{"compound": "amorphous As0.2Sb0.38Te0.42", "method": "r²SCAN+rVV10", "remark": "a learned potential made the glass", "gravimetric density [g cm⁻³]": 5.784, "E-modulus [GPa]": 22.680, "mean coordination number ⟨r⟩": 2.737, "mean bond length ⟨d⟩ [Å]": 2.804, "E_form [eV/atom]": 0.052}
{"compound": "amorphous Fe0.73Zr0.13Si0.14", "method": "DFT (r2SCAN)", "remark": "a learned potential made the glass", "specific mass [g cm⁻³]": 7.07}
{"compound": "amorphous Ni61Al25Nb9Ta5", "method": "DFT (r2SCAN)", "remark": "a learned potential made the glass; some cells are partly ordered", "specific mass [g cm⁻³]": 8.02}
{"compound": "amorphous Al0.7B0.3O1.5", "method": "r²SCAN+rVV10", "remark": "a learned potential made the glass", "gravimetric density [g cm⁻³]": 2.845, "E-modulus [GPa]": 125.457, "mean cation coordination number": 4.225, "mean bond length ⟨d⟩ [Å]": 1.723, "E_form [eV/atom]": -3.005}
{"compound": "amorphous Ge35Sb8Se57", "method": "r²SCAN+rVV10", "remark": "a learned potential made the glass", "specific mass [g cm⁻³]": 4.65}
{"compound": "amorphous Sb20Si19Se39.6S21.4", "method": "a learned potential", "specific mass [g cm⁻³]": 3.591, "number density [atoms/nm³]": 31.872, "average coordination": 2.629}
{"compound": "amorphous Zn54Ge26W20 oxide", "method": "r²SCAN+rVV10", "remark": "a learned potential made the glass", "specific mass [g cm⁻³]": 5.53}
{"compound": "amorphous La0.83Zr0.17O1.585", "method": "r²SCAN+rVV10", "remark": "a learned potential made the glass", "specific mass [g cm⁻³]": 6.20}
{"compound": "amorphous Hf0.7Zn0.3O1.7", "method": "r²SCAN+rVV10", "remark": "a learned potential made the glass", "specific mass [g cm⁻³]": 8.69}
{"compound": "amorphous Zr0.57Ti0.22Y0.21O1.895", "method": "r²SCAN+rVV10", "remark": "a learned potential made the glass", "gravimetric density [g cm⁻³]": 5.125, "E-modulus [GPa]": 129.156, "mean cation coordination number": 6.357, "mean bond length ⟨d⟩ [Å]": 2.136, "E_form [eV/atom]": -3.638}
{"compound": "amorphous Zn42Ge30Si20In8 oxide", "method": "r²SCAN+rVV10", "remark": "a learned potential made the glass", "specific mass [g cm⁻³]": 4.51}
{"compound": "amorphous Al0.52Ca0.39Ge0.09O1.35", "method": "r²SCAN+rVV10", "remark": "a learned potential made the glass", "gravimetric density [g cm⁻³]": 3.071, "E-modulus [GPa]": 90.234, "mean cation coordination number": 4.791, "mean bond length ⟨d⟩ [Å]": 2.056, "E_form [eV/atom]": -3.115}
{"compound": "non-crystalline As17Sb13Se70 (at.%)", "method": "r²SCAN+rVV10", "remark": "a learned potential made the glass", "specific mass [g cm⁻³]": 4.70}
{"compound": "amorphous Al0.53Ta0.47O1.97", "method": "r²SCAN+rVV10", "remark": "a learned potential made the glass", "gravimetric density [g cm⁻³]": 5.840, "E-modulus [GPa]": 111.022, "mean cation coordination number": 5.088, "mean bond length ⟨d⟩ [Å]": 1.890, "E_form [eV/atom]": -3.099}
{"compound": "amorphous Si52Al48 oxide", "method": "r²SCAN+rVV10", "remark": "a learned potential made the glass", "specific mass [g cm⁻³]": 2.58}
{"compound": "amorphous SiAlOxNy (Si:Al = 89:11, O:N = 44:56)", "method": "r²SCAN+rVV10", "remark": "a learned potential made the glass", "specific mass [g cm⁻³]": 2.86}
{"compound": "amorphous Hf0.71Zr0.11Lu0.1Al0.08O1.91", "method": "r²SCAN+rVV10", "remark": "a learned potential made the glass", "specific mass [g cm⁻³]": 8.48}
{"compound": "amorphous SiAlOxNy (Si:Al = 51:49, O:N = 49:51)", "method": "r²SCAN+rVV10", "remark": "a learned potential made the glass", "gravimetric density [g cm⁻³]": 2.950, "E-modulus [GPa]": 174.633, "mean cation coordination number": 4.092, "mean bond length ⟨d⟩ [Å]": 1.772, "E_form [eV/atom]": -2.045}
{"compound": "amorphous As0.32S0.68", "method": "a learned potential", "specific mass [g cm⁻³]": 2.777, "number density [atoms/nm³]": 36.535, "average coordination": 2.318}
{"compound": "amorphous SiAlOxNy (Si:Al = 66:34, O:N = 68:32)", "method": "a learned potential", "specific mass [g cm⁻³]": 2.703, "number density [atoms/nm³]": 80.773, "mean cation coordination number": 4.086}
{"compound": "amorphous Hf0.48Zr0.29La0.23O1.885", "method": "r²SCAN+rVV10", "remark": "a learned potential made the glass", "gravimetric density [g cm⁻³]": 7.464, "E-modulus [GPa]": 125.867, "mean cation coordination number": 6.505, "mean bond length ⟨d⟩ [Å]": 2.208, "E_form [eV/atom]": -3.731}
{"compound": "amorphous Si0.4Ge0.28W0.24Ti0.08O2.24", "method": "r²SCAN+rVV10", "remark": "a learned potential made the glass", "gravimetric density [g cm⁻³]": 3.622, "E-modulus [GPa]": 44.790, "mean cation coordination number": 4.380, "mean bond length ⟨d⟩ [Å]": 1.746, "E_form [eV/atom]": -2.416}
{"compound": "amorphous Si69La31 oxide", "method": "a learned potential", "specific mass [g cm⁻³]": 3.558, "number density [atoms/nm³]": 66.291, "mean cation coordination number": 4.880}
{"compound": "amorphous Zn0.7Zr0.3O1.3", "method": "r²SCAN+rVV10", "remark": "a learned potential made the glass", "specific mass [g cm⁻³]": 5.50}
{"compound": "amorphous Si0.51Mg0.31B0.18O1.6", "method": "r²SCAN+rVV10", "remark": "a learned potential made the glass", "gravimetric density [g cm⁻³]": 2.527, "E-modulus [GPa]": 73.663, "mean cation coordination number": 4.052, "mean bond length ⟨d⟩ [Å]": 1.734, "E_form [eV/atom]": -2.893}
{"compound": "amorphous In0.12Se0.88", "method": "r²SCAN+rVV10", "remark": "a learned potential made the glass", "specific mass [g cm⁻³]": 4.56}
{"compound": "amorphous In0.31Si0.27Zn0.23Sn0.19O1.615", "method": "r²SCAN+rVV10", "remark": "a learned potential made the glass", "gravimetric density [g cm⁻³]": 5.245, "E-modulus [GPa]": 92.120, "mean cation coordination number": 4.867, "mean bond length ⟨d⟩ [Å]": 1.982, "E_form [eV/atom]": -2.085}
{"compound": "amorphous Hf0.88Te0.12O2", "method": "r²SCAN+rVV10", "remark": "a learned potential made the glass", "specific mass [g cm⁻³]": 8.74}
{"compound": "amorphous Ga0.06Ge0.25Sb0.14Se0.55", "method": "r²SCAN+rVV10", "remark": "a learned potential made the glass", "specific mass [g cm⁻³]": 4.87}
{"compound": "amorphous Zr0.79Si0.21O2", "method": "r²SCAN+rVV10", "remark": "a learned potential made the glass", "specific mass [g cm⁻³]": 4.88}
{"compound": "amorphous Sn0.55Ge0.28Zn0.17O1.83", "method": "r²SCAN+rVV10", "remark": "a learned potential made the glass", "gravimetric density [g cm⁻³]": 5.735, "E-modulus [GPa]": 107.723, "mean cation coordination number": 5.268, "mean bond length ⟨d⟩ [Å]": 1.993, "E_form [eV/atom]": -1.704}
{"compound": "amorphous Al0.53La0.24Zr0.17Si0.06O1.615", "method": "r²SCAN+rVV10", "remark": "a learned potential made the glass", "gravimetric density [g cm⁻³]": 4.486, "E-modulus [GPa]": 114.707, "mean cation coordination number": 5.384, "mean bond length ⟨d⟩ [Å]": 2.092, "E_form [eV/atom]": -3.436}